Computed values

Compound; Symmetry; System; Theory; Calculated widest gap near the Fermi level [eV]; Calculated gap between filled and empty levels [eV]
Tl5Se2I; No. 140; neutral v_Tl center (6-fold site), 32-site supercell; HSE06; 1.148; 0.000
InLi2NaF6; No. 146; neutral Li_Na center, 40-site supercell; GW (G₀W₀@HSE06); 10.20; 10.20